Calculations on BaIn2Te4 [Cccm] (elements: In and Te) with r²SCAN yield a minimum In/Te site-exchange energy of 3.63 eV.